Calculated properties

| crystal | space group | theory | result |
|---|---|---|---|
| Sc6MnZn5 | No. 71 | DFT (r2SCAN) | nearest neighbours (Sc–Zn) 2.84 Å; nearest neighbours (Sc–Mn) 2.91 Å |
| K2TlF5 | Pnma | DFT (r2SCAN) | nearest neighbours (Tl–F) 2.15 Å; nearest neighbours (K–F) 2.63 Å |
| Rb2MnV2O7 | No. 136 | r2SCAN+U | nearest neighbours (V–O) 1.65 Å; nearest neighbours (Mn–O) 2.03 Å; nearest neighbours (Rb–O) 2.79 Å |
| Mn3SeS3 | I-43m | DFT (r2SCAN) | nearest neighbours (Mn–S) 2.45 Å; nearest neighbours (Mn–Se) 2.50 Å |
| Cs3TlBi2 | No. 72 | r2SCAN+rVV10 | nearest neighbours (Tl–Bi) 3.07 Å; nearest neighbours (Cs–Bi) 3.80 Å |
| Ag7SeS2F2 | No. 44 | DFT (r2SCAN) | nearest neighbours (Ag–F) 2.34 Å; nearest neighbours (Ag–S) 2.44 Å; nearest neighbours (Ag–Se) 2.52 Å |
| C10H8Cl4N2Zn | No. 2 | r2SCAN+rVV10 | nearest neighbours (H–C) 1.08 Å; nearest neighbours (N–C) 1.34 Å; nearest neighbours (C–C) 1.38 Å; nearest neighbours (C–Cl) 1.72 Å; nearest neighbours (N–Zn) 2.03 Å; nearest neighbours (Zn–Cl) 2.21 Å |
| Sr12As6N | No. 148 | r2SCAN+rVV10 | nearest neighbours (Sr–N) 2.65 Å; nearest neighbours (Sr–As) 3.05 Å |
| ZrPo | No. 194 | DFT (r2SCAN) | nearest neighbours (Zr–Po) 3.02 Å |
| Cs2ZrGe3O9 | P63/m | DFT (r2SCAN) | nearest neighbours (Ge–O) 1.72 Å; nearest neighbours (Zr–O) 2.09 Å; nearest neighbours (Cs–O) 3.14 Å |
| Sr2BiInS5 | No. 36 | r2SCAN+rVV10 | nearest neighbours (In–S) 2.41 Å; nearest neighbours (Bi–S) 2.61 Å; nearest neighbours (Sr–S) 3.02 Å |
| La2NiCu | No. 11 | DFT (r2SCAN) | nearest neighbours (Ni–Cu) 2.65 Å; nearest neighbours (La–Ni) 2.85 Å |